First-principles data

According to SCAN, tetragonal NaAlTe$_2$ (I4/mcm) (uniaxially strained by +1.5% along [100]) (remark: doubtful) has a hole mass (harmonic mean over directions) of 0.524 m_e.
At the GLLB-SC level, a sheet of MoO$_3$ (both in-plane lattice constants changed by -0.75%) shows a hole mass (harmonic mean over directions) of 1.401 m_e.
At the PW91 level, RbAuSe (Cmcm) (+2.4% biaxial strain in the (100) plane) shows a hole mass (harmonic mean over directions) of 0.867 m_e, an energy relative to the unstrained cell of 2.803 meV/atom and a mean in-plane stress, positive in tension of 0.514 GPa.
At the r2SCAN+rVV10 level, tetragonal LaYAl$_2$O$_6$ (P4/mmm) shows a hole mass (harmonic mean over directions) of 0.838 m_e.
According to PBE, Li3AsO4 (Pmn21) has a hole mass (harmonic mean over directions) of 2.990 m_e.
According to r2SCAN+rVV10, cubic ZrO$_2$ (Fm$\bar{3}$m) has a hole mass (harmonic mean over directions) of 0.699 m_e.
At the PBE level, orthorhombic Ca$_2$In$_2$O$_5$ (Ima2) ((001) plane strained biaxially by -1%) (remark: doubtful) shows a hole mass (harmonic mean over directions) of 0.925 m_e.
According to PBEsol, orthorhombic Ta$_3$N$_5$ (Imm2) (ε$_{biax}$ = +3% in the (001) plane, all other strains zero) has a hole mass (harmonic mean over directions) of 1.162 m_e, an energy relative to the unstrained cell of 35.45 meV/atom and a mean in-plane stress, positive in tension of 15.31 GPa.